Calculated properties

Calculations on an O atom (neighbours Zn at 1.90 Å (which has 4 O), In at 2.08 Å (4 O), Zn at 2.16 Å (4 O), In at 2.23 Å (5 O); 3.98 Å from the defect) at an O vacancy (charge +2; the missing O was bonded to 3 In and 1 Zn; nearest metals In at 2.4 Å, In at 2.6 Å, Zn at 2.8 Å, In at 3.2 Å and Zn at 3.3 Å) in InGaZnO$_4$ in a low-density amorphous state at 5.24 g/cm³ with HSE06 on r2SCAN geometries (remark: such values missed their lab check; a learned potential made the glass; includes a lasting rearrangement of the glass) yield a quadrupole coupling C_Q of ¹⁷O of 3.62 MHz and a field-gradient asymmetry η of 0.60.
Calculations on an O atom (bonded to 3 In and 1 Zn; 3.26 Å from the defect) at an O vacancy holding one H (charge +1; as H on metal; the missing O was bonded to 2 In and 2 Zn; nearest metals Zn at 1.9 Å, In at 2.0 Å, In at 2.2 Å, Zn at 2.4 Å and Zn at 3.0 Å) in amorphous multicomponent oxide with In, Ga and Zn cations in a mole ratio of 5:1:6 with HSE06 on r2SCAN geometries (remark: such values missed their lab check; a learned potential made the glass) yield a quadrupole coupling C_Q of ¹⁷O of -2.71 MHz.